Calculated properties

Task: estimate the r2SCAN+rVV10 result for InGaAl3As5 (space group R3m).
Answer: formation energy -0.51 eV/atom